* Mg substituting for one Ni atom at a depth of 1.4 Å in Al-terminated NiAl(100): rev-vdW-DF2 Mg z-coordinate relative to the top atoms of the clean slab (positive towards vacuum) -0.89 Å, Mg displacement from the ideal lattice site 0.47 Å, nearest Mg–Al separation 2.72 Å, nearest Mg–Ni separation 2.78 Å, Bader effective charge of Mg 1.45 e, maximum host-atom displacement Δr_max 0.51 Å
* Mg in place of one Rh atom 4.5 Å below the stepped Rh(211) surface: rev-vdW-DF2 Mg z-coordinate relative to the top atoms of the clean slab (positive towards vacuum) -4.54 Å, Mg displacement from the ideal lattice site 0.01 Å, nearest Mg–Rh separation 2.69 Å, Bader effective charge of Mg 1.52 e, maximum host-atom displacement Δr_max 0.04 Å